Calculated properties

EuRbO₂ [R-3m, No. 166] by PBEsol+U → ε(0) 16.6
In₅AgSe₈ [P-42m, No. 111], absolute temperature 600 K by r²SCAN+rVV10 → lattice thermal conductivity along the a axis 1.0 W/(m·K), lattice thermal conductivity along the b axis 1.0 W/(m·K), lattice thermal conductivity along the c axis 0.45 W/(m·K)
SnSrS₂ [P2₁/c, No. 14] by r²SCAN + SOC → intrinsic σ/τ at 900 K 0.00051 ×10¹⁸ per Ω m s
In₂IrBa [Cmcm, No. 63] by PBEsol + SOC → EPC constant λ 0.43, relative contribution of the three lowest phonon branches to λ 31 %, superconducting critical temperature Tc 0.27 K, anisotropic Tc 0.31 K, McMillan Tc 0.32 K, Allen–Dynes Tc 0.32 K
PBr7 [Pnma] by r²SCAN+rVV10 → mean force-constant self-term for P 333 N/m, mean force-constant self-term for Br 78 N/m
AlInSr₂O₅ [Cmc2₁, No. 36] by r2SCAN → highest longitudinal piezoelectric constant e 0.75 C/m², maximum longitudinal piezoelectric coefficient d33* 11.0 pC/N, max. shear d coefficient 10.0 pC/N, unsigned hydrostatic piezo coefficient dh 6.5 pC/N, effective g33 along the optimum direction 107 mV m/N, maximum piezoelectric coupling k² for the thickness mode 6.0 %
CaNi₂O₅ [Pmmn, No. 59] by HSE06 → optical dielectric constant 5.19, refractive index 2.28, optical anisotropy Δn 0.710, below-gap reflectance 0.152, electronic polarizability 14.3 Å³ per formula unit
Ga₇Ni₃ [Im-3m, No. 229], hole transport by HSE06 + SOC → thermopower at 900 K for a doping level of 1e+18 cm⁻³ -4 uV/K, thermopower at 900 K for a doping level of 1e+19 cm⁻³ -4 uV/K, thermopower at 900 K for a doping level of 1e+20 cm⁻³ -4 uV/K, thermopower at 900 K for a doping level of 1e+21 cm⁻³ -6 uV/K
TaZr₃C₄ [Cmmm, No. 65] by r2SCAN → Zr root mean square displacement (1D RMSD) at 0 K 0.030 angstrom, Ta root mean square displacement (1D RMSD) at 0 K 0.027 angstrom, C root mean square displacement (1D RMSD) at 0 K 0.051 angstrom
MgPdPt4Sb [P4/mmm] by PBEsol + SOC → bulk resistivity at room temperature 14.0 μΩ cm
MgAg₂GeTe₄ [I-42m, No. 121], absolute temperature 300 K by r²SCAN+rVV10 → median phonon MFP for thermal transport 9.6 nm, median speed of heat-carrying phonons 1.4 km/s, thermal-conductivity-weighted median phonon lifetime 8.8 ps
Ga₂AuAgTe₄ [I-4, No. 82] by r²SCAN + SOC (remark: The undoped crystal's own electrons and holes change the coefficient by 10 μV/K or more up to 10¹⁸ per cm³ at 300 K, up to 10¹⁹ at 600 K and up to 10¹⁹ at 900 K, and the second set's often at heavier doping and lower temperature too. Those values, of which some even have their sign reversed, hang on the gap, and on giving electrons and holes the same relaxation time. r2SCAN usually makes a gap too narrow. HSE06 gives these bands a gap of 0.58 eV) → intrinsic σ/τ at 300 K 0.037 ×10¹⁸ per Ω m s, intrinsic σ/τ at 600 K 0.38 ×10¹⁸ per Ω m s, intrinsic σ/τ at 900 K 1.0 ×10¹⁸ per Ω m s
Y2(CN2)3 [C2/m] by r2SCAN → pressure coefficient of the highest-frequency mode 6.9 cm-1/GPa, mode Grüneisen parameter γ(ω_max) 0.32, lowest mode gamma of vibrations at 50 cm-1 or higher -0.55, B0 96 GPa
YbNiSi2 [Cmcm] by r2SCAN → shortest Ni–Si bond length 2.24 angstrom, shortest Yb–Si bond length 3.00 angstrom
(NH4)2Cu(PO3F)2·2H2O [C2/m] by HSE06 → optical dielectric constant 2.35, refractive index 1.53, optical anisotropy Δn 0.072, below-gap reflectance 0.044, electronic polarizability 17.1 Å³ per formula unit
BiInAl2S6 [C2/c], electrons by r²SCAN + SOC → thermopower at 300 K for a doping level of 1e+18 cm⁻³ -541 uV/K, thermopower at 300 K for a doping level of 1e+19 cm⁻³ -344 uV/K, thermopower at 300 K for a doping level of 1e+20 cm⁻³ -161 uV/K, thermopower at 300 K for a doping level of 1e+21 cm⁻³ -31 uV/K